DFT results

DFT-HSE06 predicts that 1T-ZrS2 (monolayer, free-standing), defect: Ti adatom (remark: such sites, shapes and spins missed their lab check) has a Ti height above the top atomic layer in charge state +1 of 0.95 Å, a Ti Bader charge, charge state +1 of 1.37 e, a spin magnetic moment per supercell, charge state 0 of 2 μB, a distance from Ti to the nearest S atom, charge state q = 0 of 2.33 Å, a Ti height above the top atomic layer in charge state 0 of 0.90 Å and a Ti Bader charge, charge state 0 of 1.34 e.
DFT-HSE06 gives an adatom of Ti on free-standing monolayer 2H-MoTe2 (remark: the same atoms are lower as another defect; such sites, shapes and spins missed their lab check) a Ti height above the top atomic layer in charge state +1 of 1.91 Å, a Ti Bader charge, charge state +1 of 0.92 e, a distance from Ti to the nearest Te atom, charge state q = 0 of 2.70 Å, a Ti height above the top atomic layer in charge state 0 of 1.65 Å, a Ti Bader charge, charge state 0 of 0.97 e and a distance from Ti to the nearest Te atom, charge state q = -1 of 2.69 Å.